Calculated properties

* chalcopyrite CuGaSe2 (I-42d): r²SCAN lattice parameter a 5.611 angstrom, c-axis length 11.10 angstrom, crystallographic density D_x 5.534 g/cm3, ⟨d_NN⟩ 2.415 angstrom; vs measured: a = 5.618, c = 11.01 Å (chalcopyrite, 298 K), density = 5.57 g/cm³ (chalcopyrite, 298 K)
* RhPd2Ni (Pmm2), on the lattice of CoPd2Ni: GGA-PBEsol ⟨d_NN⟩ 2.560 angstrom, mean Rh-site bond distance (CN = 12) 2.606 angstrom
* AsBGaN (R3m, No. 160): PET-MAD-S 1.6 (machine-learned potential) volume 12.7 Å³ per atom
* TiP (Fm-3m): AM05 bulk elastic modulus 149 GPa